Calculated properties

Formula, Symmetry, Case, Theory, Remark, Result
c-BP, -, Y-on-B substitution, r²SCAN with HSE06 band edges, -, "ZPL (e⁻ capture at q = +1) 1.01 eV; relaxation energy E_rel (electron capture, initial charge +1) 0.15 eV; average vibrational quantum for electron capture by a centre of charge +1 53 meV; Huang–Rhys factor (lower bound) for electron capture in the +1 charge state 2.9; classical CC-diagram barrier to nonradiative electron trapping by a defect of charge +1 1.19 eV; 300 K emission peak width (FWHM) for capture of a CBM electron by the +1 charge state 0.24 eV"
bixbyite In₂O₃, Ia3̄, "W-on-In substitution, 24d site, 6-fold O coordination, mean distance 2.19 Å", HSE06 hybrid DFT, a lower state may be missing, ZPL position for hole capture by a center of charge +2 2.41 eV; lattice relaxation energy for hole capture by the +2 charge state 0.96 eV; mean phonon energy E_ph for capture of a hole by the +2 charge state 74 meV; lower bound to the Huang-Rhys S factor for hole capture at a centre in charge state +2 13.0; classical barrier ΔE_b for non-radiative hole capture in the +2 charge state 0.54 eV; emission maximum assuming radiative hole capture by a center of charge +2 1.45 eV
rutile SnO2, P42/mnm, Li on Sn's site, HSE06 hybrid DFT, -, ZPL position for hole capture by a center of charge -2 1.54 eV; lattice relaxation energy for hole capture by the -2 charge state 0.86 eV; mean phonon energy E_ph for capture of a hole by the -2 charge state 37 meV; lower bound to the Huang-Rhys S factor for hole capture at a centre in charge state -2 23.3; classical barrier ΔE_b for non-radiative hole capture in the -2 charge state 0.14 eV; emission maximum assuming radiative hole capture by a center of charge -2 0.68 eV
4H-SiC, P6₃mc, "Y-on-Si substitution, 2a site, CN = 4 (C), d_avg = 1.88 Å", DD-RSH-CAM, this method missed its lab check on levels, "ZPL (e⁻ capture at q = 0) 2.37 eV; relaxation energy E_rel (electron capture, initial charge 0) 0.48 eV; average vibrational quantum for electron capture by a centre of charge 0 75 meV; Huang–Rhys factor (lower bound) for electron capture in the 0 charge state 6.4; classical CC-diagram barrier to nonradiative electron trapping by a defect of charge 0 1.84 eV; emission maximum assuming radiative electron capture by a center of charge 0 1.89 eV"
wurtzite ZnO, P63mc, interstitial Cu, r²SCAN with HSE06 band edges, a lower state may be missing, "ZPL (e⁻ capture at q = +2) 2.04 eV; relaxation energy E_rel (electron capture, initial charge +2) 0.95 eV; 300 K emission peak width (FWHM) for capture of a CBM electron by the +2 charge state 0.58 eV"
alpha-AlF₃, R3̄c, Zn-on-Al substitution, HSE06 hybrid DFT, a lower state may be missing; not checked against measurements, "ZPL (e⁻ capture at q = 0) 8.72 eV; relaxation energy E_rel (electron capture, initial charge 0) 1.39 eV; average vibrational quantum for electron capture by a centre of charge 0 81 meV; Huang–Rhys factor (lower bound) for electron capture in the 0 charge state 17.2; classical CC-diagram barrier to nonradiative electron trapping by a defect of charge 0 9.69 eV; emission maximum assuming radiative electron capture by a center of charge 0 7.33 eV"
3R-MoS₂, R3m, Zn-on-Mo substitution, r²SCAN+rVV10 with HSE06 band edges, -, ZPL position for hole capture by a center of charge -2 0.98 eV; lattice relaxation energy for hole capture by the -2 charge state 0.06 eV; emission linewidth at 300 K for hole capture by the -2 charge state 0.13 eV
alpha-GeSe, Pnma, Zr on Ge's site, HSE06 hybrid DFT, a less sure level, "ZPL (e⁻ capture at q = +2) 0.78 eV; relaxation energy E_rel (electron capture, initial charge +2) 0.46 eV; average vibrational quantum for electron capture by a centre of charge +2 9 meV; Huang–Rhys factor (lower bound) for electron capture in the +2 charge state 51.2; classical CC-diagram barrier to nonradiative electron trapping by a defect of charge +2 0.06 eV"
diamond (C), -, substitutional H, r²SCAN with HSE06 band edges, this method missed its lab check on levels, "ZPL (e⁻ capture at q = 0) 2.77 eV; relaxation energy E_rel (electron capture, initial charge 0) 0.14 eV; average vibrational quantum for electron capture by a centre of charge 0 122 meV; Huang–Rhys factor (lower bound) for electron capture in the 0 charge state 1.2; classical CC-diagram barrier to nonradiative electron trapping by a defect of charge 0 12.14 eV; 300 K emission peak width (FWHM) for capture of a CBM electron by the 0 charge state 0.31 eV"
alpha-BeO, -, C-on-O substitution, DD-RSH-CAM, -, "ZPL (e⁻ capture at q = 0) 6.01 eV; relaxation energy E_rel (electron capture, initial charge 0) 1.62 eV; average vibrational quantum for electron capture by a centre of charge 0 105 meV; Huang–Rhys factor (lower bound) for electron capture in the 0 charge state 15.4; classical CC-diagram barrier to nonradiative electron trapping by a defect of charge 0 2.96 eV; emission maximum assuming radiative electron capture by a center of charge 0 4.38 eV"
quartz (SiO₂), P3₂21, Be-on-Si substitution, DD-RSH-CAM, -, "ZPL (e⁻ capture at q = -1) 5.17 eV; relaxation energy E_rel (electron capture, initial charge -1) 1.83 eV; average vibrational quantum for electron capture by a centre of charge -1 98 meV; Huang–Rhys factor (lower bound) for electron capture in the -1 charge state 18.7; classical CC-diagram barrier to nonradiative electron trapping by a defect of charge -1 1.52 eV; emission maximum assuming radiative electron capture by a center of charge -1 3.33 eV"
ceria (CeO₂), -, Cr at an interstitial site, DD-RSH-CAM, a lower state may be missing; this method missed its lab check on levels, "ZPL (e⁻ capture at q = +4) 3.83 eV; relaxation energy E_rel (electron capture, initial charge +4) 1.30 eV; average vibrational quantum for electron capture by a centre of charge +4 70 meV; Huang–Rhys factor (lower bound) for electron capture in the +4 charge state 18.5; classical CC-diagram barrier to nonradiative electron trapping by a defect of charge +4 1.23 eV; emission maximum assuming radiative electron capture by a center of charge +4 2.53 eV"
tetragonal TiBaO₃, P4mm, Cu-on-Ti substitution, DD-RSH-CAM, the perfect host is probably unstable at 0 K; this method missed its lab check on levels, "ZPL (e⁻ capture at q = -1) 3.29 eV; relaxation energy E_rel (electron capture, initial charge -1) 1.19 eV; average vibrational quantum for electron capture by a centre of charge -1 53 meV; Huang–Rhys factor (lower bound) for electron capture in the -1 charge state 22.4; classical CC-diagram barrier to nonradiative electron trapping by a defect of charge -1 0.93 eV; emission maximum assuming radiative electron capture by a center of charge -1 2.10 eV"
hexagonal La2O3, P-3m1, interstitial Ag, DD-RSH-CAM, a lower state may be missing; a charge may not be stable; this method missed its lab check on levels, "ZPL (e⁻ capture at q = +2) 5.00 eV; relaxation energy E_rel (electron capture, initial charge +2) 1.24 eV; average vibrational quantum for electron capture by a centre of charge +2 55 meV; Huang–Rhys factor (lower bound) for electron capture in the +2 charge state 22.7; classical CC-diagram barrier to nonradiative electron trapping by a defect of charge +2 2.83 eV; emission maximum assuming radiative electron capture by a center of charge +2 3.75 eV"
sinoite (Si₂ON₂), -, W at an interstitial site, HSE06 hybrid DFT, a lower state may be missing; a charge may not be stable; this method missed its lab check on levels, "ZPL (e⁻ capture at q = +1) 3.43 eV; relaxation energy E_rel (electron capture, initial charge +1) 1.37 eV; average vibrational quantum for electron capture by a centre of charge +1 55 meV; Huang–Rhys factor (lower bound) for electron capture in the +1 charge state 25.0; classical CC-diagram barrier to nonradiative electron trapping by a defect of charge +1 0.77 eV; emission maximum assuming radiative electron capture by a center of charge +1 2.06 eV"
anosovite-type Ta₃N₅, -, Ru at an interstitial site, r²SCAN with HSE06 band edges, a lower state may be missing, ZPL position for hole capture by a center of charge +1 1.27 eV; lattice relaxation energy for hole capture by the +1 charge state 0.75 eV; emission linewidth at 300 K for hole capture by the +1 charge state 0.51 eV